DFT results

We ran GLLB-SC on SnF2Br2 (space group Cmmm) (+2.4% biaxial strain in the (010) plane, other dimensions held) (remark: doubtful) and found that its orientationally averaged effective hole mass (harmonic average) is 4.189 m0.

When SnSi4C5 (space group R3m, rhombohedral) is calculated with SCAN, the orientationally averaged effective hole mass (harmonic average) is 0.573 m0.

When Li3Te4TaO12 (space group P1, triclinic) (-2.25% (001) biaxial strain) is calculated with PBE, the orientationally averaged effective hole mass (harmonic average) is 2.916 m0, the strain energy per atom is 2.448 meV atom⁻¹ and the mean in-plane stress σ_∥ (positive = tensile) is -1.035 GPa.

When Rb2K3Cl5 (space group C2/m) (+1.2% biaxial strain in the (010) plane) is calculated with WC, the orientationally averaged effective hole mass (harmonic average) is 1.311 m0, the strain energy per atom is 0.971 meV atom⁻¹ and the mean in-plane stress σ_∥ (positive = tensile) is 0.464 GPa.

When LaScO3 (space group R-3c, rhombohedral) (in the unit cell of LaLuO3) is calculated with LDA, the orientationally averaged effective hole mass (harmonic average) is 0.838 m0.

When In6P5As (space group C222) is calculated with r²SCAN, the orientationally averaged effective hole mass (harmonic average) is 0.152 m0.

We ran r²SCAN on Ga5AlAs6 (space group Cm, monoclinic) (-0.5% (001) biaxial strain) and found that its orientationally averaged effective hole mass (harmonic average) is 0.174 m0, its strain energy per atom is 0.575 meV atom⁻¹ and its mean in-plane stress σ_∥ (positive = tensile) is -0.739 GPa.

We ran PBE on Mn2PI (space group Cm, monoclinic) ([100] axis strained by -3%, remaining dimensions unchanged) (remark: doubtful) and found that its orientationally averaged effective hole mass (harmonic average) is 0.471 m0.

When B2 RbI is calculated with GLLB-SC, the orientationally averaged effective hole mass (harmonic average) is 1.018 m0.

We ran PBEsol on Na4MoWO8 (space group F-43m, cubic) (+2.4% strain applied along the [110] axis) (remark: doubtful) and found that its orientationally averaged effective hole mass (harmonic average) is 4.514 m0.

When KCu2NbSe4 (space group Ama2, orthorhombic) is calculated with PBE (remark: doubtful), the orientationally averaged effective hole mass (harmonic average) is 0.918 m0.

When Ruddlesden–Popper Sr3Ti2O7 is calculated with LAK, the orientationally averaged effective hole mass (harmonic average) is 1.451 m0.